Calculated properties

compound & symmetry & system & theory & remark & energy of substitution [eV] \\
\hline
C1 Si1 Ti3 & No. 63 & Mn$_{\mathrm{Ti}}$ (14-fold site), 1 out of 18 & r2SCAN meta-GGA & doubtful: it includes the strain energy of another functional's geometry & 1.31 \\
Fe1 Pt3 & No. 123 & vanadium on the iron site, 1 out of 8 & OFR2 & doubtful: it includes the strain energy of another functional's geometry & -1.30 \\
Ta4WRu3 & I4/mmm & Nb substituting for Ta, 1 in 16 & SCAN+rVV10 & doubtful: it includes the strain energy of another functional's geometry & 0.18 \\
C15 NbCr2 & Fd-3m & Ir substituting for Cr, 1 in 16 & SCAN & doubtful: it includes the strain energy of another functional's geometry & -1.38 \\